With ωB97X-D3(BJ), we obtain for gaseous TeO(OH) (name: hydroxooxotellurium) a center-to-ligand d<sub>min</sub>(Te–O) of 1.791 Å, a longest center-to-ligand Te–O distance of 1.939 Å and a ∠O–Te–O of 102 deg. Calculations on gaseous Te(OH)(OMe)⁺ (doublet, cation of: hydroxo(methoxo)tellurium) with ωB97X-D3(BJ) yield a center-to-ligand d<sub>min</sub>(Te–O) of 1.854 Å, a longest center-to-ligand Te–O distance of 1.887 Å and a ∠O–Te–O of 96 deg.